Relaxed structures from a DFT study of C on N's site at the perfect basal screw dislocation in AlN (P63mc)

They can include metastable forms and reference structures, such as a clean host or a free molecule. Learned potentials proposed many of the starting structures, and made any amorphous part.

The defect in the dipole's cell (Al288CN287, charge -1), relaxed in r2SCAN:
576
Lattice="16.2484 -14.9327 1.5532 16.1962 14.9327 -1.5536 0 0 12.4276" pbc="T T T"
N 22.726 7.164 -0.652
Al 10.131 7.764 -0.596
Al 20.934 7.76 -0.477
N 20.937 9.662 -0.454
N 20.921 4.716 -0.373
Al 11.941 5.281 -0.387
N 11.928 7.174 -0.436
N 17.323 7.182 -0.366
Al 15.529 7.769 -0.358
N 15.532 9.663 -0.356
Al 11.931 10.247 -0.446
Al 17.325 10.254 -0.353
N 15.533 4.69 -0.281
Al 17.326 5.286 -0.294
N 17.325 12.15 -0.282
Al 15.531 12.741 -0.253
N 11.925 2.187 -0.165
Al 20.902 2.816 -0.226
N 17.314 2.202 -0.126
Al 15.527 2.792 -0.136
N 15.557 -0.295 0.112
N 20.946 -0.287 0.147
Al 17.345 0.304 0.082
Al 22.733 0.337 0.108
Al 11.958 0.285 0.156
N 3.779 2.197 0.185
Al 29.072 2.8 0.196
Al 15.56 -2.193 0.258
N 11.963 -2.802 0.355
Al 20.971 -2.183 0.354
N 10.2 -0.314 0.35
N 25.424 2.217 0.354
Al 10.177 -2.201 0.502
Al 7.442 2.786 0.518
N 10.164 -5.277 0.624
Al 22.764 -4.659 0.605
N 22.755 -2.767 0.562
N 7.44 4.68 0.579
Al 25.451 5.266 0.61
N 26.388 -5.278 0.938
Al 6.535 -4.681 0.933
N 9.214 7.169 0.941
Al 23.643 7.754 0.875
N 6.523 -2.78 0.962
N 23.666 4.694 0.985
Al 9.224 5.272 0.951
Al 26.401 -2.182 1.068
Al 23.67 2.787 1.053
N 20.018 7.189 1.095
Al 12.833 7.768 1.125
N 12.837 9.658 1.117
Al 20.025 10.248 1.116
N 28.19 -2.796 1.211
Al 4.732 -2.205 1.175
N 9.178 2.181 1.234
N 12.844 4.685 1.194
Al 20.02 5.294 1.18
N 14.628 7.177 1.196
Al 18.224 7.771 1.18
N 18.227 9.666 1.192
Al 14.628 10.253 1.198
N 26.443 -0.3 1.257
Al 6.482 0.319 1.306
N 18.225 4.7 1.267
Al 14.635 5.282 1.256
N 14.632 12.147 1.283
Al 18.226 12.737 1.28
N 4.722 -0.307 1.377
Al 28.192 0.298 1.426
N 14.623 2.195 1.435
N 19.991 2.21 1.366
Al 12.836 2.791 1.374
Al 18.214 2.8 1.405
N 31.79 -0.294 1.456
Al 1.126 0.301 1.47
Al 14.651 0.295 1.647
N 14.667 -12.73 1.681
Al 18.247 -12.135 1.702
N 12.872 -0.305 1.725
N 18.251 -0.289 1.658
Al 20.042 0.316 1.656
N 28.165 2.201 1.736
N 18.262 -10.237 1.841
N 14.66 -2.788 1.828
Al 18.26 -2.188 1.818
Al 4.685 2.804 1.78
N 12.882 -10.237 1.922
Al 14.671 -9.649 1.855
Al 20.052 -9.64 1.926
N 14.664 -7.753 1.915
Al 18.26 -7.159 1.927
N 18.262 -5.265 1.912
Al 14.662 -4.684 1.912
N 20.049 -2.779 1.91
Al 12.867 -2.202 1.879
N 23.74 -0.286 1.931
Al 9.223 0.268 1.897
N 6.438 2.172 1.939
Al 26.382 2.802 1.906
N 20.053 -7.748 2.011
Al 12.867 -7.169 1.987
N 12.869 -5.276 1.998
Al 20.06 -4.673 1.979
N 9.238 -2.785 2.1
Al 23.681 -2.172 2.132
N 26.387 4.693 2.121
Al 6.507 5.271 2.121
N 9.243 -7.761 2.173
Al 23.67 -7.164 2.23
N 23.678 -5.265 2.19
Al 9.249 -4.688 2.193
N 7.454 -5.271 2.462
Al 25.47 -4.67 2.471
Al 7.455 -2.196 2.503
Al 22.729 5.27 2.542
N 22.724 7.174 2.456
Al 10.129 7.768 2.51
N 25.462 -2.774 2.575
N 10.154 4.68 2.552
Al 20.932 7.765 2.63
N 3.821 -2.787 2.729
N 7.503 -0.3 2.712
N 22.66 2.19 2.727
N 20.927 4.711 2.733
Al 11.94 5.283 2.72
N 11.925 7.178 2.671
N 17.322 7.183 2.741
Al 15.527 7.77 2.749
N 20.936 9.665 2.653
Al 11.928 10.249 2.663
Al 29.085 -2.191 2.795
Al 25.438 0.275 2.807
Al 10.15 2.794 2.776
N 15.532 4.69 2.825
Al 17.325 5.287 2.813
N 15.53 9.664 2.751
Al 17.324 10.254 2.755
N 17.322 12.151 2.825
N 11.925 2.187 2.942
Al 20.907 2.81 2.876
Al 15.527 12.742 2.854
N 2.029 -0.297 2.998
N 29.099 -0.297 2.967
Al 3.81 0.306 2.98
Al 30.875 0.299 3.026
N 17.31 2.202 2.98
Al 15.525 2.793 2.971
N 17.351 -12.734 3.233
N 15.555 -0.295 3.217
Al 17.342 0.303 3.185
Al 15.562 -12.138 3.251
N 20.936 -0.296 3.26
Al 11.957 0.285 3.262
Al 22.703 0.328 3.315
N 3.778 2.197 3.292
Al 29.066 2.795 3.303
N 15.571 -10.24 3.394
Al 17.361 -9.646 3.402
N 17.352 -2.781 3.38
Al 15.56 -2.194 3.363
N 25.404 2.196 3.441
N 20.959 -10.231 3.48
Al 11.974 -9.649 3.502
N 11.959 -7.752 3.549
N 17.359 -7.751 3.472
Al 15.563 -7.164 3.468
N 15.564 -5.27 3.466
Al 17.359 -4.676 3.456
N 11.963 -2.802 3.461
Al 20.957 -2.193 3.466
N 10.199 -0.314 3.457
Al 20.962 -7.163 3.581
N 20.965 -5.268 3.553
Al 11.961 -4.695 3.559
Al 10.177 -2.201 3.608
Al 7.442 2.786 3.625
Al 10.159 -7.175 3.71
N 10.165 -5.274 3.732
Al 22.759 -4.666 3.716
N 22.743 -2.773 3.676
N 7.44 4.681 3.686
Al 25.448 5.268 3.717
N 22.754 -7.764 3.758
N 26.382 -5.269 4.044
Al 6.535 -4.68 4.04
N 9.214 7.17 4.047
Al 23.643 7.759 3.984
N 6.523 -2.779 4.069
N 23.661 4.689 4.085
Al 9.225 5.273 4.058
Al 26.393 -2.179 4.183
Al 23.663 2.786 4.153
N 20.018 7.188 4.2
Al 12.831 7.769 4.232
N 12.835 9.66 4.224
Al 20.025 10.249 4.223
N 28.181 -2.794 4.319
Al 4.732 -2.205 4.282
N 9.178 2.181 4.341
N 12.843 4.686 4.3
Al 20.019 5.292 4.286
N 14.626 7.178 4.302
Al 18.224 7.771 4.286
N 18.228 9.666 4.298
Al 14.626 10.254 4.306
N 26.415 -0.298 4.37
Al 6.483 0.319 4.412
N 18.225 4.7 4.373
Al 14.634 5.282 4.363
N 14.627 12.149 4.391
Al 18.226 12.738 4.386
N 4.723 -0.306 4.483
Al 28.171 0.295 4.537
N 14.621 2.195 4.541
N 19.989 2.206 4.467
Al 12.835 2.792 4.481
Al 18.211 2.8 4.509
N 31.779 -0.294 4.561
Al 1.119 0.3 4.577
N 14.661 -12.733 4.787
Al 18.246 -12.136 4.81
N 12.871 -0.305 4.831
N 18.238 -0.292 4.763
Al 14.649 0.294 4.753
Al 20.022 0.313 4.763
N 28.154 2.198 4.84
N 18.261 -10.238 4.948
N 14.659 -2.789 4.934
Al 18.252 -2.191 4.926
Al 4.685 2.804 4.887
N 12.881 -10.241 5.029
Al 14.67 -9.651 4.963
Al 20.052 -9.642 5.033
N 14.663 -7.755 5.021
Al 18.258 -7.162 5.034
N 18.258 -5.268 5.019
Al 14.662 -4.685 5.018
N 20.039 -2.785 5.018
Al 12.867 -2.202 4.986
N 23.711 -0.287 5.008
Al 9.223 0.267 5.003
N 6.438 2.172 5.045
Al 26.369 2.788 5.009
N 20.051 -7.75 5.117
Al 12.866 -7.17 5.096
N 12.869 -5.277 5.105
Al 20.054 -4.678 5.088
N 9.238 -2.784 5.208
Al 23.669 -2.177 5.247
N 26.38 4.683 5.223
Al 6.507 5.269 5.228
N 9.241 -7.76 5.28
Al 23.669 -7.166 5.337
N 23.676 -5.267 5.298
Al 9.249 -4.686 5.301
N 7.454 -5.268 5.569
Al 25.466 -4.667 5.582
Al 7.455 -2.196 5.61
Al 22.727 5.268 5.648
N 22.724 7.172 5.562
Al 10.128 7.769 5.618
N 25.451 -2.769 5.687
N 10.154 4.678 5.658
Al 20.931 7.765 5.737
N 3.821 -2.786 5.835
N 7.503 -0.3 5.819
N 22.652 2.186 5.818
N 20.925 4.709 5.838
Al 11.939 5.283 5.827
N 11.925 7.177 5.777
N 17.322 7.182 5.848
N 20.936 9.664 5.759
Al 11.926 10.251 5.771
Al 29.078 -2.189 5.905
Al 10.151 2.793 5.883
N 15.532 4.69 5.931
Al 17.325 5.287 5.919
Al 15.528 7.77 5.855
N 15.532 9.663 5.856
Al 17.325 10.254 5.861
N 17.325 12.15 5.931
Al 25.415 0.27 5.962
N 11.925 2.187 6.049
Al 20.901 2.808 5.979
Al 15.531 12.741 5.958
N 2.03 -0.297 6.101
N 29.083 -0.296 6.076
Al 3.81 0.306 6.085
Al 30.864 0.297 6.133
N 17.309 2.201 6.086
Al 15.524 2.792 6.077
N 17.347 -12.734 6.34
N 15.549 -0.296 6.324
Al 17.334 0.302 6.291
Al 15.558 -12.141 6.357
N 20.915 -0.3 6.356
Al 11.957 0.285 6.37
Al 22.683 0.32 6.413
N 3.778 2.197 6.399
Al 29.058 2.789 6.41
N 15.569 -10.243 6.501
Al 17.359 -9.648 6.509
N 17.347 -2.783 6.487
Al 15.557 -2.194 6.471
N 25.393 2.194 6.544
N 20.959 -10.232 6.586
Al 11.969 -9.656 6.608
N 17.357 -7.753 6.579
Al 15.562 -7.166 6.575
N 15.562 -5.271 6.573
Al 17.356 -4.678 6.564
N 11.963 -2.802 6.568
Al 20.946 -2.197 6.573
N 10.2 -0.314 6.564
N 11.957 -7.756 6.656
Al 20.96 -7.167 6.689
N 20.96 -5.274 6.661
Al 11.961 -4.696 6.666
Al 10.177 -2.201 6.716
Al 7.442 2.785 6.732
Al 10.158 -7.177 6.818
N 10.164 -5.275 6.839
Al 22.754 -4.671 6.825
N 22.729 -2.783 6.778
N 7.44 4.68 6.793
Al 25.447 5.259 6.824
N 22.753 -7.767 6.864
Al 6.535 -4.68 7.148
Al 23.643 7.753 7.092
N 26.381 -5.268 7.151
N 6.522 -2.779 7.176
N 23.659 4.686 7.187
Al 9.225 5.271 7.164
N 9.214 7.167 7.153
Al 26.385 -2.167 7.305
Al 23.653 2.782 7.252
N 20.018 7.187 7.306
Al 12.833 7.767 7.338
N 12.839 9.656 7.327
Al 20.025 10.248 7.331
N 28.177 -2.792 7.43
Al 4.732 -2.204 7.389
N 9.178 2.181 7.448
N 12.844 4.685 7.407
Al 20.019 5.292 7.392
N 14.628 7.177 7.409
Al 18.225 7.77 7.393
N 18.228 9.666 7.405
Al 14.63 10.252 7.412
N 26.389 -0.296 7.518
Al 6.483 0.319 7.519
N 18.224 4.7 7.479
Al 14.635 5.281 7.47
N 14.637 12.145 7.495
Al 18.227 12.737 7.492
N 4.722 -0.306 7.59
N 14.622 2.195 7.649
N 19.987 2.207 7.572
Al 12.836 2.791 7.588
Al 18.21 2.8 7.616
N 31.788 -0.294 7.659
Al 1.124 0.3 7.679
Al 28.151 0.29 7.66
N 14.656 -12.734 7.893
Al 18.245 -12.136 7.915
N 12.871 -0.306 7.939
N 18.228 -0.293 7.867
Al 14.649 0.294 7.862
Al 20.01 0.312 7.865
N 14.659 -2.789 8.042
Al 18.249 -2.192 8.033
N 23.666 -0.284 8.029
N 28.154 2.195 7.95
Al 4.685 2.803 7.994
N 12.877 -10.245 8.135
N 18.26 -10.238 8.055
Al 14.666 -9.653 8.069
Al 20.051 -9.643 8.14
N 14.661 -7.756 8.128
Al 18.257 -7.162 8.141
N 18.255 -5.269 8.126
Al 14.661 -4.685 8.126
N 20.032 -2.789 8.124
Al 12.867 -2.202 8.093
Al 9.223 0.267 8.111
Al 26.363 2.764 8.123
N 20.05 -7.753 8.225
Al 12.864 -7.173 8.202
N 12.868 -5.278 8.212
Al 20.052 -4.681 8.196
N 6.438 2.171 8.152
N 9.238 -2.785 8.315
Al 23.654 -2.169 8.348
N 26.378 4.673 8.329
Al 6.507 5.269 8.335
N 9.241 -7.766 8.386
Al 23.669 -7.17 8.444
N 23.675 -5.275 8.402
Al 9.248 -4.687 8.408
N 7.454 -5.272 8.676
Al 25.462 -4.666 8.69
Al 7.455 -2.196 8.717
N 22.725 7.164 8.67
Al 10.13 7.765 8.722
N 25.443 -2.768 8.801
N 10.155 4.678 8.765
Al 22.73 5.254 8.759
Al 20.933 7.761 8.844
N 3.822 -2.787 8.942
N 7.503 -0.3 8.926
N 22.655 2.205 8.908
N 20.922 4.712 8.946
Al 11.941 5.281 8.934
N 11.927 7.175 8.884
N 20.937 9.662 8.866
Al 11.933 10.245 8.875
Al 29.09 -2.19 9.009
Al 10.151 2.793 8.99
N 15.533 4.689 9.039
Al 17.326 5.286 9.027
N 17.323 7.182 8.955
Al 15.529 7.768 8.962
N 15.532 9.662 8.964
Al 17.326 10.254 8.968
N 17.326 12.15 9.038
Al 20.903 2.812 9.083
Al 15.533 12.741 9.066
N 2.03 -0.296 9.207
N 29.122 -0.297 9.168
Al 25.334 0.24 9.203
Al 3.81 0.306 9.192
Al 30.887 0.3 9.231
N 11.926 2.187 9.156
N 17.313 2.201 9.195
Al 15.526 2.792 9.185
N 17.348 -12.734 9.445
N 15.553 -0.296 9.433
N 20.9 -0.299 9.447
Al 17.339 0.302 9.403
Al 15.558 -12.139 9.461
Al 11.958 0.285 9.477
Al 22.671 0.332 9.468
N 3.778 2.197 9.505
Al 29.065 2.799 9.511
N 15.57 -10.241 9.606
Al 17.359 -9.647 9.615
N 17.349 -2.781 9.598
Al 15.558 -2.194 9.579
N 20.959 -10.233 9.694
Al 11.963 -9.659 9.714
N 17.357 -7.752 9.687
Al 15.562 -7.165 9.681
N 15.563 -5.27 9.68
Al 17.357 -4.677 9.672
N 11.963 -2.803 9.676
Al 20.948 -2.194 9.675
N 10.2 -0.314 9.671
N 25.415 2.201 9.674
N 11.956 -7.758 9.762
Al 20.959 -7.169 9.796
N 20.956 -5.278 9.767
Al 11.961 -4.696 9.773
Al 10.177 -2.201 9.823
Al 7.442 2.785 9.839
Al 10.157 -7.18 9.924
N 10.164 -5.277 9.946
Al 22.751 -4.677 9.926
N 22.717 -2.801 9.872
N 7.44 4.68 9.9
Al 25.443 5.254 9.928
N 22.753 -7.767 9.972
Al 23.643 7.751 10.197
N 26.387 -5.275 10.252
Al 6.535 -4.681 10.255
N 6.523 -2.78 10.283
N 23.661 4.668 10.3
Al 9.225 5.271 10.271
N 9.215 7.168 10.26
Al 26.411 -2.175 10.41
Al 23.662 2.737 10.375
N 20.018 7.188 10.414
Al 12.834 7.765 10.446
N 12.84 9.654 10.437
Al 20.026 10.247 10.437
N 28.199 -2.804 10.532
Al 4.732 -2.205 10.496
N 12.844 4.685 10.514
Al 20.019 5.293 10.5
N 14.629 7.176 10.516
Al 18.225 7.77 10.5
N 18.228 9.666 10.513
Al 14.63 10.252 10.519
N 26.526 -0.31 10.603
Al 6.483 0.319 10.626
N 9.178 2.181 10.555
N 18.225 4.699 10.587
Al 14.636 5.281 10.577
N 14.638 12.145 10.604
Al 18.227 12.737 10.6
N 4.722 -0.307 10.697
Al 28.233 0.306 10.75
N 19.997 2.209 10.683
Al 12.837 2.79 10.695
Al 18.217 2.799 10.724
N 31.79 -0.293 10.769
Al 1.127 0.301 10.788
N 14.623 2.195 10.756
N 14.662 -12.731 10.999
Al 18.246 -12.136 11.022
N 12.872 -0.305 11.046
N 18.243 -0.29 10.98
Al 14.651 0.294 10.97
Al 20.034 0.313 10.976
N 14.659 -2.789 11.15
Al 18.255 -2.188 11.142
C 23.819 -0.225 11.051
N 28.172 2.208 11.059
Al 4.685 2.804 11.101
N 12.88 -10.238 11.239
N 18.261 -10.238 11.161
Al 14.668 -9.65 11.174
Al 20.051 -9.642 11.248
N 14.663 -7.754 11.235
Al 18.258 -7.16 11.248
N 18.259 -5.266 11.234
Al 14.661 -4.685 11.233
N 20.042 -2.78 11.237
Al 12.867 -2.202 11.2
Al 9.223 0.267 11.217
Al 26.382 2.802 11.227
N 20.051 -7.752 11.334
Al 12.865 -7.172 11.307
N 12.869 -5.277 11.318
Al 20.056 -4.674 11.303
N 6.438 2.171 11.259
N 9.237 -2.785 11.421
Al 23.693 -2.163 11.419
N 26.386 4.693 11.438
Al 6.507 5.27 11.442
N 9.24 -7.768 11.492
N 23.678 -5.272 11.508
Al 9.248 -4.688 11.515
Al 23.67 -7.167 11.551
N 7.454 -5.273 11.783
Al 25.473 -4.677 11.792
Al 7.455 -2.196 11.824
N 25.475 -2.796 11.902
N 10.155 4.679 11.873
Al 22.732 5.253 11.861
N 3.822 -2.788 12.05
N 7.503 -0.3 12.033
Al 29.092 -2.191 12.114
Al 25.478 0.29 12.126
N 22.653 2.227 12.06
Al 10.151 2.794 12.097
N 2.03 -0.297 12.316
N 29.126 -0.296 12.292
Al 3.81 0.306 12.3
Al 30.892 0.301 12.348
N 17.35 -12.733 12.553
Al 15.561 -12.137 12.568
N 15.571 -10.24 12.713
Al 17.36 -9.646 12.722
N 17.352 -2.78 12.704
N 20.96 -10.232 12.801
Al 11.973 -9.65 12.821
N 17.358 -7.751 12.794
Al 15.563 -7.164 12.788
N 15.564 -5.269 12.787
Al 17.359 -4.675 12.778
N 11.96 -7.752 12.869
Al 20.963 -7.162 12.902
N 20.968 -5.267 12.873
Al 11.961 -4.696 12.879
Al 10.158 -7.179 13.029
N 22.755 -7.765 13.079
